Crystal & Symmetry & Method & Remark & Result \\
\hline
monoclinic As1 Cu1 F5 & C2/c & LDA & not the ground state & computed maximum bandgap in the neighbourhood of the Fermi energy 3.357 eV; computed highest occupied to lowest unoccupied eigenvalue gap 0.000 eV \\
trigonal intermetallic HfTa3V8 & P3m1 & PET-MAD-S 1.6 (machine-learned potential) & - & bulk modulus B 152 GPa \\